According to hybrid DFT (HSE06), NiAs-type MgS (P63/mmc) has a computed bandgap of 4.47 eV.

According to HSE06+D3, HfSnS3 (P21/m, No. 11) has a computed bandgap of 1.23 eV.

According to r2SCAN+rVV10, RaAg2GeS4 (Ama2, No. 40) has a computed bandgap of 1.69 eV.

At the hybrid DFT (HSE06) level, 6H-SiC (P63mc) shows a computed bandgap of 2.91 eV. In experiments on it, the band gap is 3.0 eV (6H, 300 K).